Computed values

According to r2SCAN, a Ge dangling bond with two Ge and one Si back-bond near the SiO2/Si0.25Ge0.75(001) interface, the Si0.25Ge0.75 relaxed (0.5 Å into the Si0.25Ge0.75 from interface 2, total charge 0, reaction: Ge• + HCl → Ge-Cl + H) (remark: one path at one site in one model; the released atom ends up bonded, not free; the climb out of an intermediate well exceeds this barrier; more than one step, with one saddle converged; the reactants have a lower arrangement; not checked against measurements) has a forward barrier of 0.15 eV.
According to r2SCAN, missing O atom near the interface of a HfSiO4 film on Si(001) (0.4 Å into the amorphous HfSiO4 from interface 1, the upper (001) face of Si against HfSiO4, total charge +2, reaction: H in the O vacancy + H on a nearby anion → the vacancy + H2) (remark: one path at one site in one model; the reactants have a lower arrangement; not checked against measurements) has a forward barrier of 0.92 eV and a reaction energy (final less initial state) of 0.24 eV.